r2SCAN meta-GGA predicts that Cu (interstitial) at the boundary between the GaP layer and the underlying Si(001) (1.69×10¹⁴ per cm²) has an energy of the interstitial configuration in the interior of silicon, measured from the primary interface site of 0.00 eV, an interstitial site energy at the interface, referenced to the main interface site of 0.00 eV, a total energy with the impurity replacing Si in the first atomic layer of Si minus that with it at the main interface site of -0.04 eV and an interstitial energy in the GaP interior with respect to the main interface site of 0.74 eV.